Simulation summary

Cl in place of Sc at the Al$_3$Sc(111) / TaN(0001) (WC-type, Ta-terminated) coincidence interface (most stable site, one solute atom per 0.87 nm², matched at 1:4 surface cells, rotated by 0°, TaN strained by -1.6% and -1.6%) was studied in r²SCAN (remark: an idealized interface, with no sites tried inside the TaN), where its shortest Cl-Ta distance from the solute equals 2.42 Å, its shortest Cl-Al distance from the solute equals 3.00 Å, its shortest Cl-N distance from the solute equals 3.18 Å and its chlorine solute atomic volume from Voronoi analysis equals 17.1 Å³. Cl at the coincidence interface of Mo(110) with Ta-terminated WC-type TaN(0001) (most stable site, one solute atom per 1.05 nm², matched at 15:14 surface cells, rotated by 0.4°, TaN strained by 1.4% and -0.7%) was studied in r²SCAN (remark: an idealized interface, with no sites tried inside the TaN), where its shortest Cl-Ta distance from the solute equals 2.50 Å, its shortest Cl-Mo distance from the solute equals 2.54 Å, its shortest Cl-N distance from the solute equals 3.32 Å, its net Bader charge of the Cl solute equals -0.89 e and its chlorine solute atomic volume from Voronoi analysis equals 16.5 Å³.